- rhombohedral Mg7NiMn6O14 in R-3, No. 148: r2SCAN+U maximum atomic magnetic moment μ_max 4.23 μB, energy advantage of parallel spin alignment over the best alternative arrangement -55 meV per magnetic atom
- tetragonal HfNbFe4Sn2 in P4/mmm, No. 123: r2SCAN meta-GGA maximum atomic magnetic moment μ_max 2.12 μB, saturation magnetic polarisation Js 0.00 T, absolute spin polarisation at the Fermi level 0.00 %, energy advantage of parallel spin alignment over the best alternative arrangement -145 meV per magnetic atom
- monoclinic GdNbSiN4 in Cc, No. 9: r2SCAN meta-GGA maximum atomic magnetic moment μ_max 6.86 μB, saturation magnetic polarisation Js 0.00 T, energy advantage of parallel spin alignment over the best alternative arrangement -2 meV per magnetic atom
- monoclinic Ga2SnVO4 in C2/m, No. 12: r2SCAN+U+rVV10 maximum atomic magnetic moment μ_max 2.02 μB, saturation magnetic polarisation Js 0.00 T, absolute spin polarisation at the Fermi level 0.00 %, energy advantage of parallel spin alignment over the best alternative arrangement -74 meV per magnetic atom
- CoNiPd2 in Fm-3m: r2SCAN meta-GGA maximum atomic magnetic moment μ_max 2.25 μB, saturation magnetic polarisation Js 0.79 T, absolute spin polarisation at the Fermi level 76 %, energy advantage of parallel spin alignment over the best alternative arrangement 66 meV per magnetic atom
- trigonal LiCaFeF6 in P-31c, No. 163: HSE06 hybrid DFT maximum atomic magnetic moment μ_max 4.13 μB, saturation magnetic polarisation Js 0.00 T, energy advantage of parallel spin alignment over the best alternative arrangement 0.0 meV per magnetic atom
- monoclinic YNiCoO4 in P21/m, No. 11: r2SCAN+U maximum atomic magnetic moment μ_max 1.65 μB, saturation magnetic polarisation Js 0.00 T, energy advantage of parallel spin alignment over the best alternative arrangement -3.1 meV per magnetic atom
- SrLa2MnO6 in P21/m: HSE06 hybrid DFT maximum atomic magnetic moment μ_max 2.62 μB, saturation magnetic polarisation Js 0.00 T, energy advantage of parallel spin alignment over the best alternative arrangement -23 meV per magnetic atom
- Ba4Sm4Zn2Ni2Mn2Fe2O21 in P-4m2: r2SCAN meta-GGA (remark: 4f moments left out) maximum atomic magnetic moment μ_max 3.68 μB, saturation magnetic polarisation Js 0.00 T, energy advantage of parallel spin alignment over the best alternative arrangement -71 meV per magnetic atom
- orthorhombic Fe2GeO5 in Pnnm, No. 58: HSE06 hybrid DFT maximum atomic magnetic moment μ_max 3.99 μB, saturation magnetic polarisation Js 0.00 T, energy advantage of parallel spin alignment over the best alternative arrangement -119 meV per magnetic atom
- rhombohedral Th2BeSi in R3m, No. 160: r2SCAN meta-GGA (remark: the magnetic order is undecided) maximum atomic magnetic moment μ_max 0.09 μB, saturation magnetic polarisation Js 0.01 T, absolute spin polarisation at the Fermi level 2 %
- tetragonal Ba2MoN2 in I4/m, No. 87: r2SCAN meta-GGA (remark: the magnetic order is undecided) maximum atomic magnetic moment μ_max 0.08 μB, saturation magnetic polarisation Js 0.05 T, absolute spin polarisation at the Fermi level 23 %
- monoclinic Co2CuGe3 in P21/c, No. 14: r2SCAN meta-GGA (remark: the magnetic order is undecided) maximum atomic magnetic moment μ_max 0.24 μB, saturation magnetic polarisation Js 0.00 T, absolute spin polarisation at the Fermi level 0.00 %, energy advantage of parallel spin alignment over the best alternative arrangement -1 meV per magnetic atom
- monoclinic Cu4PtO5 in C2/m, No. 12: r2SCAN+U+rVV10 (remark: the magnetic order is undecided) maximum atomic magnetic moment μ_max 0.78 μB, saturation magnetic polarisation Js 0.20 T, absolute spin polarisation at the Fermi level 90 %, energy advantage of parallel spin alignment over the best alternative arrangement 3 meV per magnetic atom
- monoclinic BaCoInO4 in Pc, No. 7: r2SCAN+U maximum atomic magnetic moment μ_max 2.79 μB, saturation magnetic polarisation Js 0.00 T, energy advantage of parallel spin alignment over the best alternative arrangement -49 meV per magnetic atom
- monoclinic BaTi5Al3 in P21/m, No. 11: r2SCAN meta-GGA maximum atomic magnetic moment μ_max 0.81 μB, saturation magnetic polarisation Js 0.00 T, absolute spin polarisation at the Fermi level 0.00 %, energy advantage of parallel spin alignment over the best alternative arrangement -10 meV per magnetic atom
- triclinic Ni2Mo3Cl14 in P1, No. 1: r2SCAN+U+rVV10 maximum atomic magnetic moment μ_max 2.12 μB, saturation magnetic polarisation Js 0.05 T
- α-Co2P2O7: r2SCAN+U maximum atomic magnetic moment μ_max 2.65 μB, saturation magnetic polarisation Js 0.00 T, energy advantage of parallel spin alignment over the best alternative arrangement -3 meV per magnetic atom
- cubic TaNb3Mn8AlSn3 in Pm-3m, No. 221: r2SCAN meta-GGA maximum atomic magnetic moment μ_max 3.44 μB, saturation magnetic polarisation Js 0.99 T, absolute spin polarisation at the Fermi level 34 %, energy advantage of parallel spin alignment over the best alternative arrangement 160 meV per magnetic atom
- rhombohedral HgNi3O4 in R-3m, No. 166: r2SCAN+U maximum atomic magnetic moment μ_max 1.66 μB, saturation magnetic polarisation Js 0.00 T, energy advantage of parallel spin alignment over the best alternative arrangement -75 meV per magnetic atom
- Ag3BiCl7 in Cm: rev-vdW-DF2 (remark: the magnetic order is undecided) maximum atomic magnetic moment μ_max 0.21 μB, saturation magnetic polarisation Js 0.04 T, energy advantage of parallel spin alignment over the best alternative arrangement 1 meV per magnetic atom
- LaTi15O24 in R-3: r2SCAN+U (remark: the magnetic order is undecided) maximum atomic magnetic moment μ_max 0.71 μB, saturation magnetic polarisation Js 0.38 T, energy advantage of parallel spin alignment over the best alternative arrangement 0.0 meV per magnetic atom
- Ti5N4 in I4/m: r2SCAN meta-GGA (remark: the magnetic order is undecided) maximum atomic magnetic moment μ_max 0.15 μB, saturation magnetic polarisation Js 0.00 T, absolute spin polarisation at the Fermi level 0.00 %, energy advantage of parallel spin alignment over the best alternative arrangement -3 meV per magnetic atom
- L12 Ni3Pt: r2SCAN meta-GGA maximum atomic magnetic moment μ_max 0.91 μB, saturation magnetic polarisation Js 0.70 T, absolute spin polarisation at the Fermi level 76 %, energy advantage of parallel spin alignment over the best alternative arrangement 83 meV per magnetic atom; vs lab value: saturation moment per atom = 0.415 μB (Cu3Au type, 0 K, ordered state)
- monoclinic Cu5RuO4 in P2/m, No. 10: r2SCAN meta-GGA (remark: the magnetic order is undecided) maximum atomic magnetic moment μ_max 1.12 μB, saturation magnetic polarisation Js 0.00 T, absolute spin polarisation at the Fermi level 0.00 %
- hexagonal Cu3FeRh4O9 in P-6m2, No. 187: r2SCAN+U (remark: the magnetic order is undecided) maximum atomic magnetic moment μ_max 3.71 μB, saturation magnetic polarisation Js 0.10 T, energy advantage of parallel spin alignment over the best alternative arrangement -324 meV per magnetic atom
- Mn4TiN4 in P-43m: r2SCAN meta-GGA maximum atomic magnetic moment μ_max 3.46 μB, saturation magnetic polarisation Js 1.11 T, absolute spin polarisation at the Fermi level 100 %
- orthorhombic V6InSn in Amm2, No. 38: r2SCAN meta-GGA (remark: the magnetic order is undecided) maximum atomic magnetic moment μ_max 1.62 μB, saturation magnetic polarisation Js 0.03 T, absolute spin polarisation at the Fermi level 7 %, energy advantage of parallel spin alignment over the best alternative arrangement -187 meV per magnetic atom
- tetragonal Ba2Fe3O7 in P-421m, No. 113: r2SCAN meta-GGA maximum atomic magnetic moment μ_max 3.54 μB, saturation magnetic polarisation Js 0.24 T, energy advantage of parallel spin alignment over the best alternative arrangement -213 meV per magnetic atom
- orthorhombic Ca5VP4 in Pmc21, No. 26: r2SCAN meta-GGA maximum atomic magnetic moment μ_max 2.21 μB, saturation magnetic polarisation Js 0.00 T, energy advantage of parallel spin alignment over the best alternative arrangement -36 meV per magnetic atom
- orthorhombic CrNi2Ir in Imma, No. 74: r2SCAN meta-GGA maximum atomic magnetic moment μ_max 2.58 μB, saturation magnetic polarisation Js 0.33 T, absolute spin polarisation at the Fermi level 76 %, energy advantage of parallel spin alignment over the best alternative arrangement 47 meV per magnetic atom
- Ca3Zr4As3 in C2/m: r2SCAN meta-GGA maximum atomic magnetic moment μ_max 0.62 μB, saturation magnetic polarisation Js 0.00 T, absolute spin polarisation at the Fermi level 0.00 %, energy advantage of parallel spin alignment over the best alternative arrangement -70 meV per magnetic atom